LiCu2AsS4 (I-42m) (bands: hse06, direction: fastest, kelvin: 300, field: 100, length: 50) was studied in ensemble Monte Carlo (on r2SCAN's valleys corrected by HSE06), where its electron peak velocity v_peak equals 0.47 10⁷ cm/s, its electric field to reach 90% of the maximum electron drift velocity equals 310 kV/cm, its electron velocity roll-off from the peak field Ep to 2E_p equals 6 %, its electron vd (100 kV/cm) equals 0.25 10⁷ cm/s, its ensemble-averaged electron energy at a field strength of 100 kV/cm equals 0.049 eV and its average electron velocity over the first 50 nm at 100 kV/cm equals 0.24 10⁷ cm/s.